Crystal  Symmetry  Theory  Plasma frequency [eV]  Rms Fermi velocity [×10⁵ m/s]  Resistivity times mean free path [×10⁻¹⁶ Ω m²]  Lowest plasma frequency [eV]  Highest plasma frequency [eV]  Resistivity times mean free path along best axis [×10⁻¹⁶ Ω m²]
La5YSn3  P63/mcm  r²SCAN  2.44  3.26  29.1  1.67  3.51  15.0
orthorhombic intermetallic TiPdPt₄  Cmmm, #65  r²SCAN  4.59  4.15  11.0  3.57  5.10  9.30
Y4ZnInO  Cmcm  r²SCAN  1.84  2.67  42.1  1.62  2.07  35.7
monoclinic CoPtTe₄ (cobalt platinum telluride)  P2/m, #10  r²SCAN+rVV10  3.94  7.16  24.1  3.10  4.36  19.8
orthorhombic Ce2 F1 S3  Ibam, #72  r²SCAN  0.33  0.21  110  0.12  0.43  69.9
Sr2Ca2Ni3C5  C2/m  r²SCAN  1.38  2.57  69.9  0.68  1.91  39.4
tetragonal intermetallic Ca₅Ag₃  I4/mcm, #140  r²SCAN  3.18  4.25  22.1  3.05  3.25  21.0
tetragonal intermetallic Sc₂CuAg  P4/mmm, #123  r²SCAN  4.92  5.12  10.8  4.86  5.03  10.7
monoclinic As1 Sb2 Sc6 Se3  C2/m, #12  r²SCAN  3.29  4.63  22.3  2.90  3.49  19.9
Y2NbRu2  Immm  r²SCAN  4.37  4.50  12.3  2.97  4.94  9.61
orthorhombic intermetallic LaGaAl₂  Amm2, #38  r²SCAN  3.39  5.45  25.1  2.58  4.58  14.1
rhombohedral intermetallic Mg₄PdCu₂  R3̄m, #166  r²SCAN  6.22  8.27  11.1  5.47  6.57  10.4